Computed values

## hydroxylated monoclinic HfO2(-111), with 2.3 terminal OH and 2.3 bridging OH per nm², band of the bend of OH bonded to two Hf (the 4th highest in wavenumber of 4 such; one mode per cell) at the reacting site before the step O-H* + O-MoO2Cl* → (O)2MoO2* + HCl (earlier: MoO2Cl2 binds at O-H and loses Cl as HCl), 1.3 nm² cell
r2SCAN+rVV10 results
remark: other bonds also changed, which the equation doesn't show; less sure, as it couples to atoms that were held
share of the named motion in the band: 67 %

## Mo(110) (clean), band of the rock of CH3 bonded to Al and Mo (the lower in wavenumber of 2 such; one mode per cell) at the reacting site after the step AlHMe2 → AlMe2* + H*, 1.1 nm² cell
r2SCAN+rVV10 results
remark: the product may have lower forms
share of the named motion in the band: 75 %

## amorphous SiO2 surface model (OH coverage = 4.1 nm⁻²), band of the antisymmetric deformation of CH3 bonded to C (mixed with the bend of CH bonded to two C and Ru; 3 modes per cell) at the reacting site before the step O-H* + O-Ru(EtCp)* → (O)2Ru* + EtCpH (earlier: Ru(EtCp)(dmpd) binds at O-H and loses dmpd as Hdmpd; dmpd = 2,4-dimethylpentadienyl), 1.5 nm² cell
r2SCAN+rVV10 results
remark: one small patch, and a learned potential made the glass
share of the named motion in the band: 50 %